* monoclinic Hf0.5Zr0.5O2 (P21/c) alloyed with Ge at 9.38% of the metal sites, σ = 0, single SQS configuration, Zr15Hf14Ge3O64: HSE06 on r2SCAN+rVV10 geometries (remark: not checked against measurements) total energy relative to the ferroelectric orthorhombic phase (Pca21) -55.2 meV per formula unit
* vacancy-compensated antipolar Pbca-ZrO2 (6.25 cation% Gd, 6.25 cation% Sc, 3.12% of O sites vacant), σ = 0, single SQS configuration, Zr28Gd2Sc2O62: LDA (remark: not checked against measurements; a more distorted form of the stress-free polar phase is lower) total energy relative to the ferroelectric orthorhombic phase (Pca21) -5.3 meV per formula unit
* non-polar Pbcn phase of HfO2 with 9.38% of the cations replaced by Co and 4.69% of the O sites vacant for charge compensation, σ = 0, single SQS configuration, Hf29Co3O61: PBEsol (remark: not checked against measurements) total energy relative to the ferroelectric orthorhombic phase (Pca21) 106.2 meV per formula unit
* lutetium and niobium co-doped HfO2, monoclinic P21/c polymorph, 3.12% and 3.12% of cation sites respectively, σ = 0, single SQS configuration, Hf30LuNbO64: LDA (remark: not checked against measurements) total energy relative to the ferroelectric orthorhombic phase (Pca21) -47.9 meV per formula unit
* bismuth-doped tetragonal HfO2 (space group P42/nmc) with Bi on 12.5% of its cation sites and compensating vacancies on 3.12% of its O sites, σ = 0, single SQS configuration, Hf28Bi4O62: r2SCAN+rVV10 (remark: this method missed its lab check; the tetragonal cell is distorted, and is tetragonal only on average) total energy relative to the ferroelectric orthorhombic phase (Pca21) -0.5 meV per formula unit
* Si-doped monoclinic HfO2 (P21/c) with 6.25% of cation sites doped and uncompensated O vacancies on 3.12% of O sites, σ = 0, single SQS configuration, Hf30Si2O62: PBEsol (remark: not checked against measurements) total energy relative to the ferroelectric orthorhombic phase (Pca21) -75.8 meV per formula unit
* Hf0.5Zr0.5O2:La,Sc (P21/c monoclinic), La on 3.12% and Sc on 3.12% of cation sites, compensating vacancies on 1.56% of O sites, σ = 0, single SQS configuration, Hf15Zr15LaScO63: r2SCAN (remark: not checked against measurements) total energy relative to the ferroelectric orthorhombic phase (Pca21) -41.4 meV per formula unit
* antipolar Pbca-ZrO2 with 12.5% of the host cations replaced by iron and 3.12% of the oxygen sites left vacant to compensate, σ = 0, single SQS configuration, Zr28Fe4O62: LDA (remark: not checked against measurements) total energy relative to the ferroelectric orthorhombic phase (Pca21) 6.8 meV per formula unit
* Ge-doped monoclinic ZrO2 (P21/c) with 3.12% of cation sites doped and uncompensated O vacancies on 3.12% of O sites, σ = 0, single SQS configuration, Zr31GeO62: LDA (remark: not checked against measurements) total energy relative to the ferroelectric orthorhombic phase (Pca21) -30.3 meV per formula unit
* vacancy-compensated antipolar Pbca-ZrO2 (3.12 cation% Al, 3.12 cation% Y, 1.56% of O sites vacant), σ = 0, single SQS configuration, Zr30AlYO63: LDA (remark: not checked against measurements) total energy relative to the ferroelectric orthorhombic phase (Pca21) -13.9 meV per formula unit
* antipolar Pbca-Hf0.5Zr0.5O2 with 6.25% of the host cations replaced by barium and 3.12% of the oxygen sites left vacant to compensate, σ = 0, single SQS configuration, Hf15Zr15Ba2O62: HSE06 on r2SCAN+rVV10 geometries (remark: not checked against measurements) total energy relative to the ferroelectric orthorhombic phase (Pca21) -20.5 meV per formula unit
* tetragonal (P42/nmc) Hf0.5Zr0.5O2 with Gd on 18.8% of the cation sites and compensating vacancies on 4.69% of the O sites, stress-free, one quasi-random Hf13Zr13Gd6O61 cell: PBEsol (remark: the same calculation in r2SCAN+rVV10 missed its lab check; the polar phase is strongly distorted; a more distorted form of the stress-free polar phase is lower; the tetragonal cell is distorted, and is tetragonal only on average; nearer to cubic than to tetragonal) total energy relative to the ferroelectric orthorhombic phase (Pca21) -76.1 meV per formula unit
* tetragonal (P42/nmc) Hf0.5Zr0.5O2 with Sc on 6.25% of the cation sites and F on 3.12% of the anion sites, stress-free, one quasi-random Hf15Zr15Sc2O62F2 cell: r2SCAN (remark: the same calculation in r2SCAN+rVV10 missed its lab check) total energy relative to the ferroelectric orthorhombic phase (Pca21) 58.7 meV per formula unit
* tetragonal (P42/nmc) Hf0.5Zr0.5O2 with Ca on 3.12% of the cation sites and compensating vacancies on 1.56% of the O sites, stress-free, one quasi-random Zr16Hf15CaO63 cell: PBEsol (remark: the same calculation in r2SCAN+rVV10 missed its lab check) total energy relative to the ferroelectric orthorhombic phase (Pca21) 33.5 meV per formula unit
* monoclinic (P21/c) ZrO2 with Al on 6.25% of the cation sites and F on 3.12% of the anion sites, stress-free, one quasi-random Zr30Al2O62F2 cell: LDA (remark: not checked against measurements) total energy relative to the ferroelectric orthorhombic phase (Pca21) -37.4 meV per formula unit
* monoclinic (P21/c) ZrO2 with Ga on 6.25% of the cation sites and F on 3.12% of the anion sites, stress-free, one quasi-random Zr30Ga2O62F2 cell: r2SCAN (remark: not checked against measurements) total energy relative to the ferroelectric orthorhombic phase (Pca21) -41.5 meV per formula unit